Compound, Symmetry, System, Functional, Result
AlGa2N3, Cmc21, +1.2% uniaxial strain along [010], PBEsol, largest N–ligand distance in the first coordination shell 1.956 angstrom; mean transverse normal strain -0.293 %
B3NP2, No. 44, -, PBEsol, largest N–ligand distance in the first coordination shell 1.726 angstrom